Crystal  Symmetry  System  Method  Remark  Result
CaAg  Cmcm  averaged over orientations, single crystal with fully diffuse surfaces  r²SCAN+SOC + a Boltzmann size-effect model  not checked against measurements; its bulk resistivity comes from a calculation that missed its lab check  resistivity of a 5 nm wide square wire at 295 K 43.1 μΩ·cm; resistivity of a 10 nm wide square wire at 295 K 27.7 μΩ·cm; resistivity of a 20 nm wide square wire at 295 K 19.8 μΩ·cm; resistivity of a 50 nm wide square wire at 295 K 15.0 μΩ·cm
hydroxylated monoclinic HfO$_2$ ($\bar{1}$11) slab, 2.3 terminal OH and 2.3 bridging OH per nm², 0.8 OH per nm² replaced by Br  -  1.31 nm² cell  r²SCAN+rVV10  from a provisional projection  mean Br-Hf ICOHP for added Br bonded to 1 Hf -3.10 eV; avg. Br-Hf bond order from ICOBI, added Br on 1 Hf 0.53
gas-phase reaction BCl3 + H2S → BCl2(SH) + HCl  -  -  transition-state theory on PBE0-D3(BJ)  not checked against measurements; the barrier from the reactants' complex may be much higher  log10 of the rate per molecule in s⁻¹ at a co-reactant partial pressure of 100 Pa and 200 °C -4.6; log10 of the rate per molecule in s⁻¹ at a co-reactant partial pressure of 100 Pa and 300 °C -3.3; log10 of the rate per molecule in s⁻¹ at a co-reactant partial pressure of 100 Pa and 400 °C -2.3
Mg and Zr co-doped wurtzite AlN (8.33% and 8.33% of cation sites, respectively)  -  (0001) film at -2% biaxial strain, one quasi-random Al40Mg4Zr4N48 cell  r²SCAN+rVV10  not checked against measurements  static relative permittivity ε$_r$ normal to c at constant strain 8.38; ε$_{zz}$ (static, z ∥ c) at constant strain 10.54
As_W defect 1.5 Å below the W(100) surface  -  As relaxes off the site  RPBE on rescaled rev-vdW-DF2 geometries  the same calculation in rev-vdW-DF2 missed its lab check on pure metals; metastable, as the impurity lies over 1 eV lower away from the site  E$_{form}$(As_W) with respect to AsH$_3$(g) − 3/2 H$_2$(g) and solid W 0.89 eV; ΔE$_{seg}$ (this site minus the equivalent site at 4.6 Å depth) -0.93 eV
Re  P63/mmc  inclusion of four cubically stacked layers on (0001), both faces together  r2SCAN  rough  expansion normal to the fault plane 0.04 Å
amorphous InGaZnO4  -  Ga atom (with a share of the trapped electrons; neighbours O at 1.94, 1.94, 1.96 and 2.03 Å; nearest metal Ga at 2.49 Å; 2.66 Å from the defect) at an O vacancy holding one H (charge -1; as H on metal; the missing O was bonded to 2 Ga and 1 Zn; nearest metals Ga at 1.9 Å, Zn at 2.1 Å, Ga at 2.7 Å, Ga at 3.1 Å and Zn at 3.4 Å)  r²SCAN ΔSCF  not checked against measurements; a learned potential made the glass; it may ionize in a larger cell; metals trap two of the electrons, and in HSE06 such forms are almost never as stable as charge +1; without the cell's charged background, about 0.2 eV higher per unit of positive charge  Ga 2p core-level shift (CLS) from the mean Ga binding energy in the pristine film -0.76 eV
O on Sb's site in free-standing monolayer antimonene (buckled honeycomb)  -  -  HSE06  such values missed their lab check  transition level ε(0/−) measured from the VBM 1.34 eV; transition level ε(0/−) measured down from the CBM 0.46 eV; vacuum-aligned ε(0/-1) -3.90 eV
the aqueous cleavage of the Ga-O bond of GaF2(H2O)-OGa(OH)2(H2O) (a cluster model of Ga2O3) by H2O2 (keeping its O-O bond)  -  3 further explicit waters, etchant at 1 mol/L, a path on which the metal first binds the new group  ωB97M-V/C-PCM//B3LYP-D4  this method missed its lab check; the change with temperature is unreliable; the metal has fewer neighbors than in many solids, so may react far more easily than its film; the metal may hold too few waters; ωB97M-V's barriers on metals are below measured ones; forms with a further bridge, which can be much lower, were left out  decadic logarithm of the Eyring–Polanyi rate per bond in s⁻¹ at 80 °C with etchant at 1 mol dm⁻³ 4.6
the gas-phase dissociative ionization e⁻ + CF2ClI → CF2I⁺ + Cl + 2 e⁻  -  -  CCSD(T)//ωB97X-D3(BJ)  -  minimum energy thermochemically required for the reaction at 0 K 11.43 eV
clean Si$_{0.5}$Ge$_{0.5}$(001)-(2×1) surface, pseudomorphically strained to Si (−2.0% strain)  -  reaction C (adatom) + Si (top layer) → C (top layer) + Si (adatom) (an adatom's exchange into the top layer), 2.36 nm² cell  rev-vdW-DF2//r²SCAN+rVV10  not checked against measurements; one random arrangement of the alloy  activation energy 0.94 eV; reverse barrier 1.33 eV
diamond cubic Si  Fd-3m  Se on Si's site  HSE06  unreliable, as a larger cell changes the relaxation energy greatly  avg. phonon energy (e⁻ capture at q = +2) 42 meV